orthorhombic CsWO2F3 in Imma / r2SCAN / calculated band gap: 4.6 eV